r2SCAN predicts that the (100) surface of Ba3MgGe2 (Ibam) (11.5 Å film) has a mean distance to the nearest neighbour of 3.049 Å, a distance between the film's outermost nuclei of 11.82 Å and a shortest distance between two atoms of 2.801 Å. r2SCAN gives the rhombohedral KO₃I(112̄0) surface (9.2 Å thick) a mean distance to the nearest neighbour of 2.012 Å, a distance between the film's outermost nuclei of 8.168 Å and a shortest distance between two atoms of 1.799 Å. r2SCAN predicts that the Pt₃Al₂(101̄0) surface (P6₃/mmc, no. 194) (9.3 Å thick) has a mean distance to the nearest neighbour of 2.498 Å, a distance between the film's outermost nuclei of 7.566 Å and a shortest distance between two atoms of 2.442 Å. PBEsol predicts that a slab cut parallel to the (100) plane of MgAg₂Cu (film thickness ca. 10 Å, Miller indices {110} in the underlying tetragonal lattice, Pd substitution at the outermost Ag positions) has a mean distance to the nearest neighbour of 2.701 Å, a height between the outermost atoms of 8.145 Å and a distance from a replaced site to the nearest atom of the rest of the film of 2.628 Å. r2SCAN predicts that the ordered Ta₀.₂₅Nb₀.₇₅O₂(001) surface (Immm, no. 71) (7.0 Å thick) has a mean distance to the nearest neighbour of 1.938 Å. r2SCAN gives the (11-20) surface of NiAl5 (P-3m1) (5.6 Å film) a mean distance to the nearest neighbour of 2.562 Å, a distance between the film's outermost nuclei of 4.217 Å and a shortest distance between two atoms of 2.313 Å. r2SCAN gives the Y₃Ir₂AgIn₃(101̄0) surface (P6̄2m, no. 189) (6.6 Å thick) a mean distance to the nearest neighbour of 2.764 Å, a distance between the film's outermost nuclei of 5.162 Å and a shortest distance between two atoms of 2.740 Å. r2SCAN predicts that the (010) surface of HfTi4N5 (Immm) (4.3 Å film) has a mean distance to the nearest neighbour of 2.079 Å, a distance between the film's outermost nuclei of 2.383 Å and a shortest distance between two atoms of 2.070 Å.